Calculated properties

Formula & Space group & Case & Theory & Energy relative to the unstrained cell [meV/atom] & Mean in-plane stress, positive in tension [GPa] \\
\hline
InAlN2 & P3m1 & -1.6% biaxial strain in the (0001) plane & SevenNet-l3i5 (machine-learned potential) & 6.701 & -5.138 \\